porous organosilicate glass (SiCOH) with two methyl groups to three Si (modelled as Si27C18O45H54), reaction Si-CH3 + HBr → Si-Br + CH4 of one molecule with one Si-CH3 bond, at one 1.84 Å bond picked for a low transition state, with the attacked Si bonded to 3 O and 1 C, and the leaving C to 3 H and 1 Si at angles of 111°, 111° and 111° to the bond | r2SCAN on r2SCAN+rVV10 geometries (remark: not checked against measurements; the glass is a bond-switching model) | initial-state energy (molecule next to the bond) referenced to the free gas and the bare glass -0.21 eV
gas-phase protolysis Pt(CH3)(cod)F + HF → Pt(cod)F2 + CH4, cod: 1,5-cyclooctadiene | transition-state theory with Eckart tunneling on PW6B95-D3(BJ)//ωB97X-D3(BJ) (remark: the same calculation in ωB97M-V missed its lab check on rates) | base-10 logarithm of the limiting high-pressure rate constant k_∞ in cm³ molecule⁻¹ s⁻¹ at 100 °C -30.8 | base-10 logarithm of the limiting high-pressure rate constant k_∞ in cm³ molecule⁻¹ s⁻¹ at 200 °C -27.2 | base-10 logarithm of the limiting high-pressure rate constant k_∞ in cm³ molecule⁻¹ s⁻¹ at 300 °C -24.8 | base-10 logarithm of the limiting high-pressure rate constant k_∞ in cm³ molecule⁻¹ s⁻¹ at 400 °C -23.1